| crystal | space group | system | functional | remark | electron effective mass m* [m_0] | measured |
|---|---|---|---|---|---|---|
| zinc silicon nitride | R3m | - | DFT-LDA | doubtful | 0.27 | - |
| W4Se3Te5 | P3m1 | - | r²SCAN+rVV10 | - | 0.50 | - |
| SrAl2B2Se7 | R32 | - | GGA-PBEsol | - | 0.75 | - |
| Rb3As5O9 | P31m | - | DFT-LDA | - | 0.62 | - |
| scandium orthoniobate | P-4m2 | on the lattice of YNbO4 | GGA-PBE | doubtful | 0.61 | - |
| zinc-blende CdS | F-43m | at 2 GPa | LDA+SOC | - | 0.10 | CdS (wurtzite, P63mc) at ambient pressure: electron mass 0.208 m_e |
| GeSn2N4 | Pm | - | GGA-PBE | - | 0.16 | - |
| SnSi2Ge3 | I-4m2 | - | r²SCAN | - | 0.22 | - |
| barium nickel tetrafluoride | Cmc2_1 | +0.75% uniaxial strain along [100] | GGA-PBEsol | doubtful | 1.66 | - |
| KBiHf2O6 | Amm2 | - | PBE+U | - | 1.07 | - |
| WMo3S3Te5 | Pm | - | DFT-LDA | doubtful | 0.61 | - |
| SrScCuS3 | Cmcm | - | r²SCAN+rVV10 | - | 0.76 | - |